DFT-HSE06 gives Mg₃SnGe₅P₆ in Cm, #8 a calculated band gap Eg of 0.00 eV.